Within r2SCAN meta-GGA, a Li(i)-Si(Hf) pair in monoclinic HfO2 (lowest-energy configuration for each charge state) (remark: not checked against measurements) is found to have a minimum eigenvalue of the elastic dipole tensor P(q = -1), electron chemical potential at the VBM (positive for a defect that expands the host) of 7.3 eV, an intermediate principal value of the elastic dipole tensor (positive = expansive) for charge state -1, Fermi level at the VBM of 10.1 eV and a highest principal component of the elastic dipole tensor, P_max (charge state -1, Fermi level at the valence band maximum, positive for expansion of the host) of 21.7 eV.